Calculated properties

DFT (PBEsol) predicts that Nb3Ta2TiN6 in #156 has a bulk modulus of 333 GPa.

MACE-MPA-0 (machine-learned potential) gives ZnYAsO in #166 a bulk modulus of 88 GPa.

As measured, Zn3V2O8 (kagome staircase) has a bulk modulus of 120 GPa (powder, 298 K, XRD compression). CHGNet 0.3.0 (machine-learned potential) gives Zn3V2O8 (zinc orthovanadate) in #2 a bulk modulus of 41 GPa.

PET-OMAD-S (machine-learned potential) gives Lu3YB4 in #8 a bulk modulus of 86 GPa.

PET-OMAD-S (machine-learned potential) gives MoV in #129 (2/2 superlattice) a bulk modulus of 213 GPa.

DFT (PBEsol) predicts that InAu2Ba in #166 has a bulk modulus of 53 GPa.

PET-OMAD-S (machine-learned potential) predicts that Pb2Ge3Si3 in #6 has a bulk modulus of 56 GPa.

hybrid DFT (HSE06) gives Ba2RuRhSi2 in P-4m2 (remark: doubtful: it relaxed to a cell whose proportions differ from the given one's by over 8%) a bulk modulus of 31 GPa.